Calculated properties

| formula | space group | case | theory | remark | result |
|---|---|---|---|---|---|
| monoclinic HfO2 | P21/c | Ag on Hf's site, net spin 1 μB at charge +2 and 0 μB at charge +1, in a metastable form at charge +1 | HSE | the host also self-traps holes; such barriers missed their lab check, and real ones can be far lower | classical thermal barrier for hole capture from the 1D configuration-coordinate model, starting charge state +1 0.16 eV |
| first transition state in the aqueous cleavage of the Si-H bond of SiHF2-H by water | - | 3 further explicit waters, in pure water, associative path; at this point: Si-O forms and H transfer | B3LYP-D4/C-PCM | - | Si–H distance to the leaving group 1.494 angstrom; magnitude of the imaginary vibrational frequency 128 cm^-1; interatomic distance r(Si-O) for the developing bond 1.910 angstrom; entering group–reaction centre–leaving group angle 155 degrees |